When rhombohedral In3AlSb2As2 (R3m) (+1.2% biaxial strain in the (0001) plane) is calculated with MACE-MPA-0 (machine-learned potential), the E_strained − E_unstrained is 2.468 meV per atom and the direction-averaged in-plane stress σ_ip (positive for tension) is 1.051 GPa. We ran PBEsol on pseudowollastonite-type SrSiO3 (+1.6% biaxial strain in the (100) plane, other dimensions held) and found that its E_strained − E_unstrained is 4.375 meV per atom and its direction-averaged in-plane stress σ_ip (positive for tension) is 2.849 GPa. When rhombohedral In3Ga2P3Sb2 (R3m) (+2% uniaxial strain along [1-100]) is calculated with HSE06, the E_strained − E_unstrained is 2.192 meV per atom and the uniaxial stress σ (positive in tension) is 1.353 GPa. When Zr2Ag3 (P4/nmm) (+2% biaxial strain in the (100) plane) is calculated with PET-MAD-S 1.6 (machine-learned potential), the E_strained − E_unstrained is 1.347 meV per atom and the direction-averaged in-plane stress σ_ip (positive for tension) is 0.437 GPa. When MgGeN2 (R-3m) (-2% biaxial strain in the (10-10) plane) is calculated with PET-OMat-S+D3(BJ) (machine-learned potential), the E_strained − E_unstrained is 10.87 meV per atom and the direction-averaged in-plane stress σ_ip (positive for tension) is -9.604 GPa. When rhombohedral KNaPb2Br6 (R3) (+1.6% uniaxial strain along [1-100]) is calculated with r²SCAN, the E_strained − E_unstrained is 0.354 meV per atom and the uniaxial stress σ (positive in tension) is 0.200 GPa. When alpha-B (+1.5% uniaxial strain along [11-20]) is calculated with r²SCAN, the E_strained − E_unstrained is 2.036 meV per atom and the uniaxial stress σ (positive in tension) is 5.824 GPa. We ran rMS-RPBEl on TiSe2 (Pbcn) (-2.4% biaxial strain in the (001) plane) and found that its E_strained − E_unstrained is 9.357 meV per atom and its direction-averaged in-plane stress σ_ip (positive for tension) is -2.679 GPa. We ran N12 on tetragonal NbAs (I4_1md) (+3.6% shear strain between [100] and [001]) and found that its E_strained − E_unstrained is 6.171 meV per atom and its stress in shear is 3.507 GPa. We ran PBEsol on Ba3Lu4O9 (R3) (+1.5% shear strain between [1-100] and [0001]) and found that its E_strained − E_unstrained is 0.475 meV per atom and its stress in shear is 0.632 GPa. When monoclinic Ga2S3 (Cc) (+2.4% biaxial strain in the (001) plane) is calculated with PBEsol, the E_strained − E_unstrained is 4.646 meV per atom and the direction-averaged in-plane stress σ_ip (positive for tension) is 1.339 GPa. When tetragonal Ga4NP2As (I-42m) (+3.6% shear strain between [110] and [001]) is calculated with GFN1-xTB (tight binding), the E_strained − E_unstrained is 4.111 meV per atom and the stress in shear is 1.827 GPa. When MgSiO3 (C2/m) (+2.4% biaxial strain in the (001) plane) is calculated with r²SCAN, the E_strained − E_unstrained is 10.52 meV per atom and the direction-averaged in-plane stress σ_ip (positive for tension) is 7.003 GPa. We ran r2SCAN+D3(BJ)+SOC on 3R-WS2 (R3m) (+6.75% shear strain between [11-20] and [0001]) and found that its E_strained − E_unstrained is 4.084 meV per atom and its stress in shear is 1.048 GPa. We ran PBEsol on SrHfO3 (Cmcm) (+2% biaxial strain in the (001) plane) and found that its E_strained − E_unstrained is 10.12 meV per atom and its direction-averaged in-plane stress σ_ip (positive for tension) is 6.001 GPa. When ceria (CeO2) (Fm-3m) (-2.4% biaxial strain in the (001) plane) is calculated with PET-OMat-S (machine-learned potential), the E_strained − E_unstrained is 19.04 meV per atom and the direction-averaged in-plane stress σ_ip (positive for tension) is -9.579 GPa. When zinc-blende SiC (+0.5% biaxial strain in the (111) plane) is calculated with WC, the E_strained − E_unstrained is 0.948 meV per atom and the direction-averaged in-plane stress σ_ip (positive for tension) is 2.917 GPa. When hafnon (HfSiO4) (+2% biaxial strain in the (001) plane) is calculated with r²SCAN, the E_strained − E_unstrained is 10.55 meV per atom and the direction-averaged in-plane stress σ_ip (positive for tension) is 7.497 GPa. We ran MEAM (force field) on rhombohedral MoPd4 (R-3m) (-1.5% biaxial strain in the (0001) plane) and found that its E_strained − E_unstrained is 6.348 meV per atom and its direction-averaged in-plane stress σ_ip (positive for tension) is -4.769 GPa. We ran LAK on trigonal Sc2InN3 (P-3m1) (-2.4% biaxial strain in the (0001) plane) and found that its E_strained − E_unstrained is 21.55 meV per atom and its direction-averaged in-plane stress σ_ip (positive for tension) is -11.91 GPa. We ran vdW-DF3-opt2 on InGa3As4 (Pmm2) (-1% biaxial strain in the (010) plane) and found that its E_strained − E_unstrained is 2.020 meV per atom and its direction-averaged in-plane stress σ_ip (positive for tension) is -1.330 GPa. We ran PBEsol on In3AlNP3 (Cm) (+3.6% shear strain between [001] and [010]) and found that its E_strained − E_unstrained is 3.297 meV per atom and its stress in shear is 1.405 GPa. When zinc-blende HgSe (F-43m) (-1% uniaxial strain along [111]) is calculated with r²SCAN, the E_strained − E_unstrained is 0.481 meV per atom and the uniaxial stress σ (positive in tension) is -0.532 GPa. We ran r²SCAN on pseudocubic Si3P4 (P-43m) (+1.5% biaxial strain in the (110) plane, other dimensions held) and found that its E_strained − E_unstrained is 5.164 meV per atom and its direction-averaged in-plane stress σ_ip (positive for tension) is 2.913 GPa.